Calculated properties

Compound & Space group & Method & Bulk modulus [GPa] \\
\hline
Pd$_2$InSn & Fm-3m & r2SCAN & 125 \\